Compound  Symmetry  Case  Method  Ionization potential [eV]  experimental value
triclinic CaB3O3(OH)5·H2O  P-1  (001) surface plane, H termination above H and O3H2, from the bulk band edges  HSE06 hybrid DFT  7.78  -
Cu3Mn2F12·12H2O  P-1  (101) surface, ending in FH2O over O, from the bulk band edges  r²SCAN+U  6.85  -
chalcopyrite AlAs2Ga  -  (110) surface plane, AlAs2Ga termination above AlAs2Ga, from the bulk band edges  r2SCAN meta-GGA  5.37  -
orthorhombic Cl3La2N  Ibam  (010) surface plane, Cl termination above La, from the bulk band edges  HSE06 hybrid DFT  6.94  -
monoclinic CaCrLaO6W  Pc  (010) surface plane, 2 O termination above Ca, from the bulk band edges  r²SCAN+U  4.24  -
hexagonal Ba3FeN3  P6_3/m  (10-10) surface plane, Ba termination above N, from the bulk band edges  HSE06 hybrid DFT  1.86  -
WZ AsIn  -  (21-30) surface plane, AsIn termination above AsIn, from the bulk band edges  r²SCAN+rVV10  5.03  AsIn (F-43m): ionisation energy = 5.3 eV (photoemission threshold)
monoclinic Be2Te3Zn  Cc  (010) surface plane, ZnBeTe termination above Te, from the bulk band edges  HSE06 hybrid DFT  5.64  -
double perovskite CoFeLa2O6  R-3  (10-11) surface plane, a half layer of Co termination above O, from the bulk band edges  r²SCAN+U  4.57  -
orthorhombic AgC2N3  Pnma  (010) surface plane, AgC2N3 termination above AgC2N3, from the bulk band edges  r²SCAN+rVV10  6.35  -
orthorhombic S3Sb4Se3  Pmc2_1  (001) surface plane, Se termination above Sb, from the bulk band edges  HSE06 hybrid DFT  5.49  -
tetragonal As4MgSi2Zn  I-4  (101) surface plane, a half layer of As termination above Mg, from the bulk band edges  HSE06 hybrid DFT  4.85  -
monoclinic Gd2O5Si  -  (010) surface plane, O termination above GdO, from the bulk band edges  r2SCAN meta-GGA  6.74  -
crednerite CuMnO2  -  (100) surface plane, O termination above CuMn, from the bulk band edges  HSE06 hybrid DFT  5.74  -
monoclinic CaO6Sr2W  P2_1/c  (001) surface plane, 2 O termination above CaW, from the bulk band edges  r2SCAN meta-GGA  6.12  -
monoclinic AgAs3O8  C2/m  (110) surface plane, a half layer of AgAs termination above 2 O, from the bulk band edges  r2SCAN meta-GGA  6.38  -